Calculated properties

1. pyrochlore Y2V2O7, (111) biaxial strain, ε = +1.5%: SevenNet-0 (machine-learned potential) average volume per atom 12.0 Å³ per atom